Calculated properties

In2H2Cl3F [Fmmm] was studied in PET-MAD-S 1.6 (machine-learned potential) (remark: doubtful: the cell and its end members may not have kept one structure), where its mixing enthalpy with respect to P4/mmm InHF2 and P4/mmm InHCl2 equals 22.33 meV/atom.